Calculated properties

| formula | system | method | remark | result |
|---|---|---|---|---|
| Ga dangling bond with N_3 back-bonding and an added F, near the Si3N4/Al0.25Ga0.75N interface on the polar faces | 0.6 Å inside Al0.25Ga0.75N from interface 1, where its (0001) metal face meets Si3N4 | HSE06 | one site in one model; the site was built around H, so may be tight; a lower structure may be missing; the passivant also bonds to other atoms; not checked against measurements | E_bind of F (isolated-atom reference, positive = stable against loss of the atom), same charge 0 with and without the atom 6.13 eV; energy gain on capture of a neutral F atom from vacuum (Fermi level at the centre of the Al0.25Ga0.75N gap, positive if exothermic) 5.11 eV |
| near-interfacial V_O defect with one F atom added, a-ZrO2 on a-Al2O3 | 0.1 Å into the a-Al2O3 from interface 1 | HISS | one site in one model; the defect moves or rebonds away from this site; includes a wider rearrangement of the stack; not checked against measurements | E_bind of F (isolated-atom reference, positive = stable against loss of the atom), same charge +1 with and without the atom 5.74 eV |
| an O vacancy with added F near the interface of amorphous ZrO2 on amorphous SiO2 | 1.2 Å into the amorphous ZrO2 from interface 1 | HISS | one site in one model; the defect moves or rebonds away from this site; a lower structure may be missing; includes a wider rearrangement of the stack; its depth differs with its charge; not checked against measurements | Eb(F) at EF = EV of a-ZrO2 (vs. free F atom, Eb > 0 means bound) 1.57 eV; F binding energy with EF at midgap of a-ZrO2 (free-atom reference, positive = bound) 4.50 eV |
| near-interfacial V_O defect with one F atom added, a-HfO2 on a-Al2O3 | 1.9 Å into the a-Al2O3 from interface 1 | r2SCAN | one site in one model; not checked against measurements | E_bind of F (isolated-atom reference, positive = stable against loss of the atom), same charge +1 with and without the atom 7.41 eV; fluorine binding energy (positive when bound, relative to the free atom) for EF at the bottom of the conduction band of amorphous HfO2 5.76 eV |
| V_O + F near the Al2O3/In0.5Ga0.5As(110) interface | 0.3 Å inside the amorphous Al2O3 layer, measured from interface 1 with the upper (110) face of In0.5Ga0.5As | HISS | one site in one model; includes a wider rearrangement of the stack; the carrier is trapped on other atoms nearby; not checked against measurements | E_bind of F (isolated-atom reference, positive = stable against loss of the atom), same charge +1 with and without the atom 4.74 eV; F binding energy Eb (free-atom reference, EF at the In0.5Ga0.5As VBM, positive = bound) 4.74 eV |
| C_O-F complex near the a-HfO2/a-InGaZnO4 interface | 0.9 Å into the a-InGaZnO4 from interface 1 | r2SCAN | one site in one model; includes a wider rearrangement of the stack; an unsure charge correction; not checked against measurements | E_bind of F (isolated-atom reference, positive = stable against loss of the atom), same charge +3 with and without the atom 5.04 eV; fluorine binding energy (positive when bound, relative to the free atom) for EF at the bottom of the conduction band of amorphous InGaZnO4 4.74 eV |
| Se vacancy with added F near the interface of h-BN on monolayer WSe2 | located in the single layer of WSe2, 1.6 Å off interface #1 | HSE06+D3(BJ) | one site in one model; includes a wider rearrangement of the stack; not checked against measurements | E_bind of F (isolated-atom reference, positive = stable against loss of the atom), same charge 0 with and without the atom 4.12 eV; E_bind of F (isolated-atom reference, positive = stable against loss of the atom), same charge -1 with and without the atom 3.80 eV; E_bind of F (isolated-atom reference, positive = stable against loss of the atom), same charge -2 with and without the atom 3.79 eV; ΔEb (positive if bound) vs. a free F atom, EF = Ev of monolayer WSe2 4.88 eV; binding energy (positive if bound) relative to a free F atom, Fermi level at mid-gap of monolayer WSe2 4.12 eV; Eb (>0 bound, free F atom reference) with EF at the CBM of ML WSe2 3.80 eV |
| near-interface F-decorated C_Si defect in the polar-face SiO2/4H-SiC stack | at a depth of 0.8 Å in 4H-SiC, measured from interface 1 between its Si face (0001) and SiO2 | HISS | one site in one model; includes a wider rearrangement of the stack; its depth differs with its charge; not checked against measurements | E_bind of F (isolated-atom reference, positive = stable against loss of the atom), same charge +1 with and without the atom 6.35 eV |
| near-interfacial V_O defect with one F atom added, a-HfO2 on a-SiO2 | 5.5 Å into the a-HfO2 from interface 1 | HSE06 | one site in one model; a lower structure may be missing; not checked against measurements | Eb(F) at EF = EV of a-HfO2 (vs. free F atom, Eb > 0 means bound) 3.08 eV; F binding energy with EF at midgap of a-HfO2 (free-atom reference, positive = bound) 5.85 eV |
| interfacial N dangling bond backed by two Si and one Ga, with F added, in Si3N4 on the polar faces of GaN | 1.4 Å into amorphous Si3N4 from interface 1 (Ga face, (0001), of GaN) | HISS | one site in one model; the carrier is trapped on other atoms nearby; the site was built around H, so may be tight; a lower structure may be missing; not checked against measurements | E_bind of F (isolated-atom reference, positive = stable against loss of the atom), same charge 0 with and without the atom 1.47 eV; F binding energy Eb (free-atom reference, EF at the GaN VBM, positive = bound) 1.47 eV |
| V_O–F complex near the SiO2/polar Al0.25Ga0.75N interface | a-SiO2, 1.0 Å from interface 1 on metal-polar Al0.25Ga0.75N(0001) | HSE06 | one site in one model; includes a wider rearrangement of the stack; not checked against measurements | F binding energy Eb (free-atom reference, EF at the Al0.25Ga0.75N VBM, positive = bound) 4.54 eV; energy gain on capture of a neutral F atom from vacuum (Fermi level at the centre of the Al0.25Ga0.75N gap, positive if exothermic) 6.40 eV |
| Si dangling bond (backed by one Ge, one O and one Si) with added F near the interface of SiO2 on Si0.5Ge0.5(001) strained to Si | Si0.5Ge0.5 side of interface 2, d = 0.7 Å | HSE06 | one site in one model; the site was built around H, so may be tight; a lower structure may be missing; not checked against measurements | E_bind of F (isolated-atom reference, positive = stable against loss of the atom), same charge 0 with and without the atom 5.60 eV; F binding energy Eb (free-atom reference, EF at the Si0.5Ge0.5 VBM, positive = bound) 5.48 eV; energy gain on capture of a neutral F atom from vacuum (Fermi level at the centre of the Si0.5Ge0.5 gap, positive if exothermic) 5.60 eV; energy gain on capture of a neutral F atom from vacuum (Fermi level at the Si0.5Ge0.5 conduction-band minimum, positive if exothermic) 5.60 eV |